Calculated properties

DFT (PBEsol) gives Hf2Zr2V3Fe3W2 (space group R3m) a volume of 15.4 Å^3/atom.